{"compound": "gaseous RhOCl(CO)", "method": "PBE0-D3(BJ)//ωB97X-D3(BJ)", "remark": "the singlet is spin-contaminated, so the true gap may be twice this", "energy of the singlet relative to the triplet [kJ/mol]": 25.7}
{"compound": "a-GaZnO (Ga:Zn = 1:1)", "system": "O atom (bonded to 2 Ga and 2 Zn; 3.28 Å from the defect) at interstitial H (charge -1; as a hydroxyl; nearest metals Ga at 2.4 Å, Ga at 2.5 Å, Zn at 2.5 Å, Ga at 2.7 Å and Ga at 2.9 Å)", "method": "r2SCAN meta-GGA", "remark": "such values missed their lab check; a learned potential made the glass; metals trap two of the electrons, and in HSE06 such forms are almost never as stable as charge +1; includes a lasting rearrangement of the glass", "quadrupole coupling C_Q of ¹⁷O [MHz]": 4.65, "field-gradient asymmetry η": 0.46}
{"compound": "monoclinic (P21/c) ZrO2 with Sc on 12.5% of the cation sites and Nb on 12.5% of the cation sites", "system": "stress-free, one quasi-random Zr24Sc4Nb4O64 cell", "method": "DFT (PBEsol)", "remark": "not checked against measurements", "energy relative to the polar Pca21 phase [meV per formula unit]": -53.4}
{"compound": "diffusion of the Ru self-interstitial along the coincidence interface of RuAl(110) with Ta-terminated WC-type TaN(0001)", "system": "6:10 heterointerface supercell, azimuthal angle 24.7°, misfit strain of 1.6% and -0.5% accommodated in TaN", "method": "r2SCAN meta-GGA", "remark": "this method missed its lab check; an idealized interface", "segregation energy from the same defect in bulk RuAl (negative if bound) [eV]": -1.31}
{"compound": "ZrN", "space_group": "Fm-3m", "system": "vacancy-assisted Al migration, Zr-site substitutional–vacancy pair, vacancy also on the Zr site", "method": "RPBE on r2SCAN geometries", "remark": "not checked against measurements; activation energies built on it missed their lab check", "migration barrier (in all three dimensions) [eV]": 3.68, "top of the highest hop in which the guest moves (above the lowest guest-vacancy pair) [eV]": 1.73}
{"compound": "the gas-phase dissociation InOF → InO + F", "method": "ωB97M-V//ωB97X-D3(BJ)", "remark": "not checked against measurements", "bond dissociation energy at 0 K [eV]": 3.88}
{"compound": "gaseous Rh(NH2)2⁻", "system": "triplet, anion of: diamidorhodium", "method": "B2GP-PLYP-D3(BJ)//ωB97X-D3(BJ)", "remark": "the singlet is spin-contaminated, so the true gap may differ much; a ground state's spin is unsure", "electronic energy of the singlet relative to the triplet [eV]": 0.08}
{"compound": "Si28B24N54C8H10 model of amorphous SiBCN with 8 at.% hydrogen", "system": "reaction B-C + NH3 → B-NH2 + H-C of one molecule with one B-C bond, at one 1.64 Å bond picked for a low transition state and for a low product, with the attacked B bonded to 1 N and 2 C, and the leaving C to 2 B and 2 Si at angles of 91°, 117° and 121° to the bond, at the transition state", "method": "r2SCAN+rVV10", "remark": "the glass is a bond-switching model", "imaginary wavenumber with the rest of the glass held still [cm-1]": 1004, "distance from the attacked B to the leaving C [Å]": 2.79, "distance from the attacked B to the molecule's N [Å]": 1.48, "distance from the molecule's N to the transferred H [Å]": 1.21, "distance from the leaving C to the transferred H [Å]": 1.71}
{"compound": "Al2O3/cation-terminated In0.5Ga0.5As(001)", "system": "Ga atom (bonded to 3 As at 2.39 to 2.42 Å; 3.1 Å from the defect's centre; 6.1 Å into the In0.5Ga0.5As from the interface) at an As vacancy (charge +1; 7.9 Å into the In0.5Ga0.5As from the interface) in a stack", "method": "r2SCAN ΔSCF on HSE06 geometries", "remark": "atoms' shifts narrowly missed their lab check; one small model of the interface; the alloy is an ordered stand-in", "core-level Ga 2p binding-energy shift (relative to the mean line inside the In0.5Ga0.5As without the defect) [eV]": 0.62}
{"compound": "β-Si3N4(0001) with 6.0 OH/nm² and 6.0 NH/nm²", "system": "reaction BuSH → SBu* + H* (by S-H scission, opening one of the surface's Si-N bonds; BuSH = butanethiol), A = 1.50 nm² per cell", "method": "r2SCAN+rVV10", "remark": "the slab has a lower form", "length of the new H-N bond in the product [Å]": 1.02, "length of the new S-Si bond in the product [Å]": 2.18}
{"compound": "P-substituted 4H-SiC (P63mc, 6.25% of C atoms replaced, dopant density 3.0×10²¹ cm⁻³)", "system": "r2SCAN cell dimensions of the dopant-free crystal, periodic neutral dopants, h site 4-fold coordinated by Si, local point group 3m, spin-orbit effects excluded", "method": "TASK on r2SCAN geometries", "remark": "not checked against measurements; another form is close in energy, and other methods may prefer it; its carriers are neither clearly free nor bound", "shift of the valence band edge on doping (aligned at the host's cores) [eV]": 0.347, "spectral weight kept by the valence band edge [%]": 64, "share of the valence band edge on P [%]": 27}
{"compound": "asymmetric 48.9° grain boundary (1 -4 0)/(-10 -2 7) (Σ51) in L12 Zr3Al", "method": "r2SCAN meta-GGA", "remark": "may depend on the cell's size", "radius of the largest interstitial hole, to the nearest nucleus [Å]": 2.42}
{"compound": "rutile (TiO2)", "system": "point defect V_{O}, charge state +1, total spin 1/2, point group approx. Cs", "method": "PBEsol on HSE06 geometries", "remark": "the defect's images may have set the spin's place; its structure isn't quite that of the measured centre", "net spin on all the O atoms [electrons]": 0.04, "net spin on all the Ti atoms [electrons]": 0.96}
{"compound": "Al adatom on substrate-free graphene with a V2 (divacancy) defect", "method": "HSE06+rVV10 on r2SCAN+rVV10 geometries", "remark": "not checked against measurements; leaving the opening costs more", "barrier to pass through the sheet from its deepest site [eV]": 3.81}
{"compound": "ZnO", "system": "point defect N_{O}, charge 0, spin 1/2, about Cs symmetry, nucleus: Zn with 1 N at 1.96 Å and 3 O at 1.97 to 1.99 Å, 1.96 Å from the atom with the most spin", "method": "r2SCAN on HSE06 geometries", "remark": "its structure isn't quite that of the measured centre; the isotropic part lacks core polarization", "isotropic ⁶⁷Zn hyperfine coupling a [MHz]": -17.4, "axial ⁶⁷Zn hyperfine coupling b (A∥ = a + 2b) [MHz]": 4.92}
{"compound": "SiI2OC(CH3)(CHC(CH3)(O)) adsorbed on Ni/Si-terminated NiSi(111)", "method": "RPBE//rev-vdW-DF2", "remark": "the same calculation in rev-vdW-DF2 missed its lab check; some starts fell apart, so it may be short-lived", "formation energy (against CH4(g), H2O(g), SiH4(g), HI(g) and H2(g)) [eV]": 3.86}